perovskite BaTiO3 with 3 Hf for Ti in 8 formula units, one quasi-random cell, stress-free, space group Cm, pseudocubic axes a ≤ b ≤ c | r2SCAN+rVV10 (remark: not checked against measurements; includes local shifts around the defects) | mean Ti polar displacement along the a axis 0.052 Å | mean polar displacement Δ_Ti along b 0.120 Å | average Ti polar off-centering along c 0.120 Å
rutile TiO2 with 2 Al for Ti and 2 interstitial H in 8 formula units, lowest arrangement found, stress-free, space group P1, the ideal rutile cell's axes a ≤ b | r2SCAN+rVV10 (remark: not checked against measurements; undoped rutile TiO2 comes out much too soft; includes local shifts around the defects) | mean Ti polar displacement along the a axis 0.031 Å | mean polar displacement Δ_Ti along b 0.015 Å | average Ti polar off-centering along c 0.033 Å | ionic polarization calculated from formal charges 6.2 μC cm⁻²
aluminum- and fluorine-doped TiO₂ anatase (1 Al in place of titanium and 1 F in place of oxygen in 16 formula units), stress-free Pm cell, most stable ordering found, in the frame of the ideal anatase cell with a ≤ b | DFT-PBEsol (remark: not checked against measurements; includes local shifts around the defects) | mean Ti polar displacement along the a axis 0.010 Å | mean polar displacement Δ_Ti along b 0.000 Å | average Ti polar off-centering along c 0.024 Å | ionic polarization calculated from formal charges 4.0 μC cm⁻²
anatase TiO2 with 2 Dy for Ti and 1 O vacancy in 12 formula units, lowest arrangement found, stress-free, space group P1, the ideal anatase cell's axes a ≤ b | r2SCAN+rVV10 (remark: not checked against measurements; the anatase cell is partly reconstructed; includes local shifts around the defects) | mean Ti polar displacement along the a axis 0.044 Å | mean polar displacement Δ_Ti along b 0.058 Å | average Ti polar off-centering along c 0.110 Å | ionic polarization calculated from formal charges 23.3 μC cm⁻²
rutile TiO2 with 2 Al for Ti and 1 O vacancy in 8 formula units, lowest arrangement found, (110) film strained 50% of the way to the lattice of SnO2, space group P1, the ideal rutile cell's axes a ≤ b | r2SCAN+rVV10 (remark: not checked against measurements; functionals disagree on whether it's polar; undoped rutile TiO2 comes out much too soft; includes local shifts around the defects) | mean Ti polar displacement along the a axis 0.008 Å | mean polar displacement Δ_Ti along b 0.018 Å | average Ti polar off-centering along c 0.146 Å
perovskite cell of 4 SrTiO₃ units with 1 of its strontium atoms replaced by barium, stress-free, space group Pm, pseudocubic axes a ≤ b ≤ c | r2SCAN+rVV10 (remark: not checked against measurements; a lower form of the perovskite cell exists; omits the quantum motion that keeps real SrTiO3 non-polar; includes local shifts around the defects) | mean Ti polar displacement along the a axis 0.038 Å | mean polar displacement Δ_Ti along b 0.064 Å | average Ti polar off-centering along c 0.064 Å
perovskite cell of 8 BaTiO₃ units with 1 of its titanium atoms replaced by tin, space group R3m, zero stress, pseudocubic axes with a ≤ b ≤ c | DFT-PBEsol (remark: not checked against measurements; includes local shifts around the defects) | mean Ti polar displacement along the a axis 0.097 Å | mean polar displacement Δ_Ti along b 0.097 Å | average Ti polar off-centering along c 0.097 Å
rutile TiO2 with 1 Ga for Ti and 1 Sb for Ti in 8 formula units, lowest arrangement found, stress-free, space group Imm2, the ideal rutile cell's axes a ≤ b | r2SCAN+rVV10 (remark: not checked against measurements; undoped rutile TiO2 comes out much too soft; includes local shifts around the defects) | mean Ti polar displacement along the a axis 0.000 Å | mean polar displacement Δ_Ti along b 0.000 Å | average Ti polar off-centering along c 0.044 Å
anatase TiO2 with 2 W for Ti and 1 Ti vacancy in 8 formula units, lowest arrangement found, stress-free, space group P2, the ideal anatase cell's axes a ≤ b | DFT (LDA) (remark: not checked against measurements; includes local shifts around the defects) | mean Ti polar displacement along the a axis 0.023 Å | mean polar displacement Δ_Ti along b 0.023 Å | average Ti polar off-centering along c 0.000 Å | ionic polarization calculated from formal charges 5.4 μC cm⁻²
4-formula-unit perovskite SrTiO₃ cell containing 1 Ga in place of Ti and 1 H on interstitial sites, lowest-energy configuration found, zero stress, space group Pm, pseudocubic axes with a ≤ b ≤ c | DFT-PBEsol (remark: not checked against measurements; omits the quantum motion that keeps real SrTiO3 non-polar; includes local shifts around the defects) | mean Ti polar displacement along the a axis 0.004 Å | mean polar displacement Δ_Ti along b 0.000 Å | average Ti polar off-centering along c 0.130 Å
perovskite cell of 8 SrTiO₃ units with 5 of its strontium atoms replaced by calcium, single quasirandom supercell, fully relaxed at zero pressure, Pm phase, pseudocubic lattice parameters a ≤ b ≤ c | r2SCAN+rVV10 (remark: not checked against measurements; the perovskite cell's tilts and polarity may come from its cation order; omits the quantum motion that keeps real SrTiO3 non-polar; includes local shifts around the defects) | mean Ti polar displacement along the a axis 0.000 Å | mean polar displacement Δ_Ti along b 0.061 Å | average Ti polar off-centering along c 0.053 Å
perovskite-phase SrTiO₃ with 2 sodium substituted for strontium and 1 oxygen vacancy for every 4 formula units, minimum-energy configuration among those sampled, fully optimized, Cm symmetry, a ≤ b ≤ c in pseudocubic notation | DFT (LDA) (remark: not checked against measurements; omits the quantum motion that keeps real SrTiO3 non-polar; includes local shifts around the defects) | mean Ti polar displacement along the a axis 0.000 Å | mean polar displacement Δ_Ti along b 0.144 Å | average Ti polar off-centering along c 0.103 Å | ionic polarization calculated from formal charges 23.9 μC cm⁻²
rutile TiO₂ with 1 Ti replaced by In and 1 by V in a supercell of 8 formula units, stress-free P1 cell, most stable atomic arrangement found, axes from the ideal rutile unit cell (a ≤ b) | DFT-PBEsol (remark: not checked against measurements; undoped rutile TiO2 comes out much too soft; includes local shifts around the defects) | mean Ti polar displacement along the a axis 0.006 Å | mean polar displacement Δ_Ti along b 0.038 Å | average Ti polar off-centering along c 0.018 Å
rutile TiO2 with 2 Al for Ti and 1 O vacancy in 16 formula units, lowest arrangement found, (001) film at 0% biaxial strain, space group Fmm2, the ideal rutile cell's axes a ≤ b | DFT (LDA) (remark: not checked against measurements; functionals disagree on whether it's polar; undoped rutile TiO2 comes out much too soft; includes local shifts around the defects) | mean Ti polar displacement along the a axis 0.034 Å | mean polar displacement Δ_Ti along b 0.034 Å | average Ti polar off-centering along c 0.000 Å
rutile-structured TiO₂ with 4 yttrium substituted for titanium and 2 missing oxygen atoms per 8 formula units, stress-free P1 cell, most stable atomic arrangement found, axes from the ideal rutile unit cell (a ≤ b) | DFT-PBEsol (remark: not checked against measurements; the rutile cell is probably only metastable; undoped rutile TiO2 comes out much too soft; includes local shifts around the defects) | mean Ti polar displacement along the a axis 0.115 Å | mean polar displacement Δ_Ti along b 0.268 Å | average Ti polar off-centering along c 0.035 Å | ionic polarization calculated from formal charges 29.9 μC cm⁻²
perovskite cell of 8 CaTiO₃ units with 1 of its titanium atoms replaced by tin, stress-free, space group P1, pseudocubic axes a ≤ b ≤ c | DFT (LDA) (remark: not checked against measurements; functionals disagree on how polar it is; includes local shifts around the defects) | mean Ti polar displacement along the a axis 0.000 Å | mean polar displacement Δ_Ti along b 0.001 Å | average Ti polar off-centering along c 0.003 Å | ionic polarization calculated from formal charges 0.5 μC cm⁻²
Ruddlesden-Popper Ca3Ti2O7, (001) film at +2% biaxial strain, space group Cmc21, the ideal Ruddlesden-Popper cell's axes a ≤ b | DFT (LDA) (remark: not checked against measurements) | mean Ti polar displacement along the a axis 0.085 Å | mean polar displacement Δ_Ti along b 0.085 Å | average Ti polar off-centering along c 0.000 Å
perovskite CaTiO₃ with 1 Mg_Ti and 2 Ta_Ti substitutions in 8 formula units, lowest-energy config. found, stress = 0, SG P1, pseudocubic a ≤ b ≤ c | DFT-PBEsol (remark: not checked against measurements; includes local shifts around the defects) | mean Ti polar displacement along the a axis 0.024 Å | mean polar displacement Δ_Ti along b 0.011 Å | average Ti polar off-centering along c 0.047 Å
anatase TiO₂ with scandium replacing 3 of the titanium atoms and 1 scandium interstitial in every 16 formula units, lowest in energy of the arrangements tried, cell shape and volume relaxed, space group P1, parent anatase cell axes with a ≤ b | r2SCAN+rVV10 (remark: not checked against measurements; includes local shifts around the defects) | mean Ti polar displacement along the a axis 0.008 Å | mean polar displacement Δ_Ti along b 0.013 Å | average Ti polar off-centering along c 0.005 Å
perovskite (BaTiO₃)_8 containing 1 Ti-site Al and 1 O-site F, minimum-energy configuration among those sampled, fully optimized, Cm symmetry, a ≤ b ≤ c in pseudocubic notation | r2SCAN+rVV10 (remark: not checked against measurements; includes local shifts around the defects) | mean Ti polar displacement along the a axis 0.041 Å | mean polar displacement Δ_Ti along b 0.041 Å | average Ti polar off-centering along c 0.164 Å
perovskite (SrTiO₃)_4 containing 1 Ti-site Y and 1 O-site F, lowest-energy config. found, stress = 0, SG P1, pseudocubic a ≤ b ≤ c | DFT-PBEsol (remark: not checked against measurements; omits the quantum motion that keeps real SrTiO3 non-polar; includes local shifts around the defects) | mean Ti polar displacement along the a axis 0.020 Å | mean polar displacement Δ_Ti along b 0.024 Å | average Ti polar off-centering along c 0.114 Å
rutile TiO₂ supercell (8 formula units) with 1 V substituting for Ti and 1 N for O, most stable configuration found, cell and ions fully relaxed, Cm symmetry, ideal rutile axes (a ≤ b) | DFT-PBEsol (remark: not checked against measurements; undoped rutile TiO2 comes out much too soft; includes local shifts around the defects) | mean Ti polar displacement along the a axis 0.006 Å | mean polar displacement Δ_Ti along b 0.006 Å | average Ti polar off-centering along c 0.084 Å
perovskite (CaTiO₃)_8 containing 4 Ca-site La and 4 Ti-site Al, one SQS realization, zero-stress geometry, s.g. P1, a ≤ b ≤ c in pseudocubic notation | r2SCAN+rVV10 (remark: not checked against measurements; the perovskite cell's tilts and polarity may come from its cation order; includes local shifts around the defects) | mean Ti polar displacement along the a axis 0.000 Å | mean polar displacement Δ_Ti along b 0.027 Å | average Ti polar off-centering along c 0.020 Å | ionic polarization calculated from formal charges 0.8 μC cm⁻²
rutile TiO₂ with 2 Ti replaced by Hf in a supercell of 8 formula units, stress-free P1 structure, single quasirandom configuration, undistorted rutile axes chosen so that a ≤ b | r2SCAN+rVV10 (remark: not checked against measurements; undoped rutile TiO2 comes out much too soft; includes local shifts around the defects) | mean Ti polar displacement along the a axis 0.025 Å | mean polar displacement Δ_Ti along b 0.069 Å | average Ti polar off-centering along c 0.009 Å
perovskite SrTiO₃ with 1 Sc_Ti and 1 Ta_Ti substitutions in 4 formula units, lowest-energy config. found, stress = 0, SG P1, pseudocubic a ≤ b ≤ c | DFT-PBEsol (remark: not checked against measurements; functionals disagree on how polar it is; omits the quantum motion that keeps real SrTiO3 non-polar; includes local shifts around the defects) | mean Ti polar displacement along the a axis 0.075 Å | mean polar displacement Δ_Ti along b 0.075 Å | average Ti polar off-centering along c 0.007 Å
Ruddlesden-Popper Sr3Ti2O7, (001) film at +3% biaxial strain, space group Cmc21, the ideal Ruddlesden-Popper cell's axes a ≤ b | DFT-PBEsol (remark: not checked against measurements) | mean Ti polar displacement along the a axis 0.121 Å | mean polar displacement Δ_Ti along b 0.121 Å | average Ti polar off-centering along c 0.000 Å
perovskite (SrTiO₃)_4 containing 1 Sr-site La and 1 Ti-site Al, lowest arrangement found, (001) film clamped to the lattice of SrMoO3, space group P1, pseudocubic axes a ≤ b | DFT-PBEsol (remark: not checked against measurements; for one orientation of the dopants; omits the quantum motion that keeps real SrTiO3 non-polar; includes local shifts around the defects) | mean Ti polar displacement along the a axis 0.060 Å | mean polar displacement Δ_Ti along b 0.077 Å | average Ti polar off-centering along c 0.006 Å
Ruddlesden-Popper-type Sr₅Ti₄O₁₃, (001) film at +0.5% biaxial strain, space group Cc, the ideal Ruddlesden-Popper cell's axes a ≤ b | DFT-PBEsol (remark: not checked against measurements; functionals disagree on whether it's polar) | mean Ti polar displacement along the a axis 0.038 Å | mean polar displacement Δ_Ti along b 0.038 Å | average Ti polar off-centering along c 0.000 Å
perovskite polymorph of SrTiO₃, (110) film at +2% biaxial strain, space group Cc, pseudocubic axes a ≤ b | r2SCAN+rVV10 (remark: not checked against measurements; omits the quantum motion that keeps real SrTiO3 non-polar) | mean Ti polar displacement along the a axis 0.066 Å | mean polar displacement Δ_Ti along b 0.066 Å | average Ti polar off-centering along c 0.109 Å
anatase TiO2 with 4 Te for Ti in 8 formula units, one quasi-random cell, stress-free, space group P1, the ideal anatase cell's axes a ≤ b | DFT-PBEsol (remark: not checked against measurements; the anatase cell is partly reconstructed; functionals give different forms of the anatase cell; includes local shifts around the defects) | mean Ti polar displacement along the a axis 0.321 Å | mean polar displacement Δ_Ti along b 0.072 Å | average Ti polar off-centering along c 0.239 Å
perovskite cell of 4 SrTiO₃ units with 1 of its titanium atoms replaced by zirconium, (111) film clamped to the lattice of SrRuO3, space group P1, pseudocubic axes a ≤ b ≤ c | r2SCAN+rVV10 (remark: not checked against measurements; for one orientation of the dopants; omits the quantum motion that keeps real SrTiO3 non-polar; includes local shifts around the defects) | mean Ti polar displacement along the a axis 0.018 Å | mean polar displacement Δ_Ti along b 0.021 Å | average Ti polar off-centering along c 0.072 Å
rutile-type TiO₂ with 1 substitutional Be on the Ti sublattice and 1 vacancy on the O sublattice per 16-formula-unit cell, stress-free P1 cell, most stable atomic arrangement found, axes from the ideal rutile unit cell (a ≤ b) | r2SCAN+rVV10 (remark: not checked against measurements; the rutile cell is partly reconstructed; the rutile cell can't hold a distortion that may lower it; undoped rutile TiO2 comes out much too soft; includes local shifts around the defects) | mean Ti polar displacement along the a axis 0.003 Å | mean polar displacement Δ_Ti along b 0.006 Å | average Ti polar off-centering along c 0.040 Å